First-principles data

At the WC level, Ir3Ge7-type Mo3Sb7 (pressurized to 2 GPa) (remark: doubtful) shows a density of states within about 0.4 eV of the Fermi energy of 0.715 states/eV per atom.
According to PBE0@PBE, GeSiO4 [I41md] (+1.5% strain applied along the [001] axis) has a calculated Eg (direct) of 5.582 eV.
At the GFN1-xTB (tight binding) level, LiAg3Cl2Br2 [P4mm] shows a frequency of the lowest Γ-point optical mode (negative values denote imaginary frequencies) of -70.16 cm^-1.
At the PET-MAD-S 1.6+D3(BJ) (machine-learned potential) level, Ga4P2AsSb [I-4] shows a bulk modulus K of 68 GPa.
According to SevenNet-0 (machine-learned potential), Al7Pt3 [Im-3m] has a Hill-averaged shear modulus GH of 20.02 GPa, a Young's modulus (Voigt–Reuss–Hill average) of 56.89 GPa, an elastic constant C11 of 165.0 GPa, an elastic constant C12 of 97.50 GPa, an elastic constant C44 of 13.92 GPa and a Poisson's ratio (Hill) of 0.421.
At the PET-OMat-S (machine-learned potential) level, CoIrMn2 [C2/m] (pressurized to 7.5 GPa) (remark: not the ground state) shows a mean atomic volume of 11.3 Å³ per atom.
At the SevenNet-0 (machine-learned potential) level, Ni4PtMn5 [P4/mmm] shows a mean atomic volume of 13.0 Å³ per atom.
According to PBEsol, PbIn2P2 [Cmcm] (-0.8% strain applied along the [100] axis) has a calculated bandgap energy of 0.00 eV.
At the GW (G₀W₀@PBE) level, cubic CsO4Cl shows a calculated bandgap energy of 8.53 eV.
At the MACE-MPA-0 (machine-learned potential) level, NiAgMn6 [P4/mmm] shows an elastic constant C44 of 96.13 GPa, a Poisson's ratio (Hill) of 0.225, a polycrystalline longitudinal sound velocity of 4.619 km s⁻¹, a vt (polycrystal) of 2.753 km s⁻¹ and a θD from the mean sound velocity of 384.7 K.
According to SCAN, InSc3Al2N6 [P3m1] (on the lattice of InGa3Al2N6) has a calculated Eg (direct) of 2.378 eV.
According to PBEsol, GaSc2N3 [P-3m1] (in the Sc2AlN3 lattice) has an elastic constant C33 of 476.4 GPa and an elastic constant C44 of 114.2 GPa.